First-principles data

Ag4AuSnBiSb (I212121) by PET-MAD-S 1.6 (machine-learned potential) (remark: doubtful: the cell and its end members may not have kept one structure) → enthalpy of mixing ΔH_mix from the P-4m2 end members Ag4AuSnSb2 and Ag4AuSnBi2 3.118 meV/atom
Ag8Au2Sn2Bi3Sb (Fmm2) by DFT (PBEsol) (remark: doubtful: the cell and its end members may not have kept one structure) → enthalpy of mixing ΔH_mix from the P-4m2 end members Ag4AuSnSb2 and Ag4AuSnBi2 -0.221 meV/atom